Simulation summary

formula & symmetry & case & functional & remark & result \\
\hline
orthorhombic Mg$_{2}$Pd$_{2}$Al & Immm & - & HSEsol & - & electronic DOS in a window of about ±0.2 eV centered on the Fermi energy 0.328 states/eV per atom \\
triclinic LuO$_{2}$ & P-1 & - & MS-B86bl & - & electronic DOS in a window of about ±0.2 eV centered on the Fermi energy 0.494 states/eV per atom \\
BaMgGa3 & I-4m2 & - & HSE06 & - & electronic DOS in a window of about ±0.2 eV centered on the Fermi energy 0.289 states/eV per atom; polycrystalline shear modulus in the Voigt-Reuss-Hill approximation 35.39 GPa; E$_{VRH}$ 84.11 GPa; elastic modulus C$_{11}$ 79.75 GPa; elastic modulus C$_{12}$ 28.82 GPa; elastic modulus C$_{13}$ 26.66 GPa \\
trigonal TaV$_{2}$S$_{5}$Se & P3m1 & - & GGA-PBEsol & - & electronic DOS in a window of about ±0.2 eV centered on the Fermi energy 0.541 states/eV per atom; spin polarization near E$_{F}$ -32.48 %; maximum spin magnetic moment on a single atom 1.105 μB \\
ZrSb2 & I4/mcm & - & r²SCAN & - & electronic DOS in a window of about ±0.2 eV centered on the Fermi energy 0.184 states/eV per atom \\
TaNbMo & Imma & on the lattice of ZrNbMo & HSE06 & - & electronic DOS in a window of about ±0.2 eV centered on the Fermi energy 0.365 states/eV per atom \\
rock-salt CdO & - & - & rev-vdW-DF2 & - & electronic DOS in a window of about ±0.2 eV centered on the Fermi energy 0.257 states/eV per atom; mean Fermi speed 2.272 10⁵ m/s \\
cubic Ba$_{3}$MgN & Pm-3m & - & WC & - & electronic DOS in a window of about ±0.2 eV centered on the Fermi energy 1.020 states/eV per atom \\
cubic CuZn$_{6}$ & Fm-3m & - & r²SCAN & - & electronic DOS in a window of about ±0.2 eV centered on the Fermi energy 0.296 states/eV per atom \\
tetragonal Sr$_{2}$CaCu & P4mm & - & HISS & doubtful & electronic DOS in a window of about ±0.2 eV centered on the Fermi energy 0.869 states/eV per atom; mean Fermi speed 3.035 10⁵ m/s \\
tetragonal NbTiGe & I4/mmm & - & LDA (VWN) & - & electronic DOS in a window of about ±0.2 eV centered on the Fermi energy 0.674 states/eV per atom \\
rhombohedral HfSe$_{2}$ & R-3m & at the lattice parameters of TiSe$_{2}$ & r2SCAN+rVV10+SOC & - & electronic DOS in a window of about ±0.2 eV centered on the Fermi energy 0.114 states/eV per atom \\
orthorhombic Ag$_{4}$Al$_{3}$ & Immm & (001) plane strained biaxially by +2% & vdW-DF-cx & - & electronic DOS in a window of about ±0.2 eV centered on the Fermi energy 0.286 states/eV per atom \\
tetragonal NiAg$_{2}$In & I4/mmm & - & HISS & - & electronic DOS in a window of about ±0.2 eV centered on the Fermi energy 0.288 states/eV per atom \\
trigonal SnSeTe & P-3m1 & - & LDA+SOC & doubtful & electronic DOS in a window of about ±0.2 eV centered on the Fermi energy 0.704 states/eV per atom \\
orthorhombic Sc$_{3}$ZrN$_{4}$ & Cmmm & - & HSE06 & - & electronic DOS in a window of about ±0.2 eV centered on the Fermi energy 0.120 states/eV per atom \\
rhombohedral Sr$_{2}$Au$_{3}$Ge & R-3m & +1.5% equibiaxial strain in (0001), other strain components zero & HISS & - & electronic DOS in a window of about ±0.2 eV centered on the Fermi energy 0.415 states/eV per atom; strain energy per atom 4.648 meV/atom; average of the two in-plane principal stresses (tension taken as positive) 2.083 GPa \\
orthorhombic NbAuAg & Cmme & - & r2SCAN+SOC & - & electronic DOS in a window of about ±0.2 eV centered on the Fermi energy 0.369 states/eV per atom \\
In3AlSb2As2 & R3m & -1.2% biaxial strain in the (0001) plane & r²SCAN & - & electronic DOS in a window of about ±0.2 eV centered on the Fermi energy 0.026 states/eV per atom; strain energy per atom 2.963 meV/atom; average of the two in-plane principal stresses (tension taken as positive) -1.332 GPa \\
Mg2AgAu4 & I4/mmm & - & HSE06 & - & electronic DOS in a window of about ±0.2 eV centered on the Fermi energy 0.298 states/eV per atom \\
Ti3Mo3IrCu & R3 & - & LDA & - & electronic DOS in a window of about ±0.2 eV centered on the Fermi energy 0.796 states/eV per atom \\
tetragonal BaMgAg$_{2}$In & I-4m2 & - & HSE06 & - & electronic DOS in a window of about ±0.2 eV centered on the Fermi energy 0.467 states/eV per atom \\
tetragonal AuSn & I4/mmm & - & WC & - & electronic DOS in a window of about ±0.2 eV centered on the Fermi energy 0.448 states/eV per atom \\
TiTaRe2Mo4 & R-3m & - & WC & - & electronic DOS in a window of about ±0.2 eV centered on the Fermi energy 0.441 states/eV per atom \\
monoclinic YN$_{2}$ & C2/c & at the lattice parameters of LaN$_{2}$ & BLYP & - & electronic DOS in a window of about ±0.2 eV centered on the Fermi energy 0.561 states/eV per atom \\
monoclinic Sc$_{2}$Te$_{3}$ & C2/c & under 4 GPa pressure & BEEF-vdW & - & electronic DOS in a window of about ±0.2 eV centered on the Fermi energy 0.079 states/eV per atom \\
A15 Cr$_{3}$Si & - & -3.6% equibiaxial strain in (001), other strain components zero & revTPSS & - & electronic DOS in a window of about ±0.2 eV centered on the Fermi energy 0.596 states/eV per atom; strain energy per atom 67.88 meV/atom; average of the two in-plane principal stresses (tension taken as positive) -29.63 GPa \\
YMnSi & P4/nmm & - & HSEsol & - & electronic DOS in a window of about ±0.2 eV centered on the Fermi energy 0.432 states/eV per atom; spin polarization near E$_{F}$ -14.04 %; maximum spin magnetic moment on a single atom 3.828 μB \\
cubic PdPtSi & F-43m & - & BLYP & - & electronic DOS in a window of about ±0.2 eV centered on the Fermi energy 0.499 states/eV per atom; mean Fermi speed 6.379 10⁵ m/s \\
CuPtNiAl3 & P4mm & - & rSCAN & - & electronic DOS in a window of about ±0.2 eV centered on the Fermi energy 0.277 states/eV per atom \\
epsilon-Fe & - & - & TPSS & - & electronic DOS in a window of about ±0.2 eV centered on the Fermi energy 1.176 states/eV per atom; mean Fermi speed 3.684 10⁵ m/s \\
InGeGaTe3 & I4mm & +2% biaxial strain in the (100) plane & r²SCAN & doubtful: the average over energy may be far from the value at the Fermi level itself, and can even change the other way & electronic DOS in a window of about ±0.2 eV centered on the Fermi energy 0.337 states/eV per atom \\